CCC* on Mo(110) by rev-vdW-DF2 => shortest C-Mo distance (adsorbate C, surface Mo) 2.08 Å, d_C–C of the adsorbed species 1.40 Å
Mo/N-terminated β-Mo2N(001) with adsorbed CH3C(CH3)CH3 by rev-vdW-DF2 => shortest C-Mo distance (adsorbate C, surface Mo) 2.26 Å, d_C–C of the adsorbed species 1.53 Å